- Rh3Pd (P4/mmm), (001) surface: the study of adsorption in the RPA (on RPBE's orbitals and structures) RPA energy of atop CO relative to its most stable non-atop site 0.01 eV, RPA site energy difference for adsorbed H (atop minus most favorable other site) 0.35 eV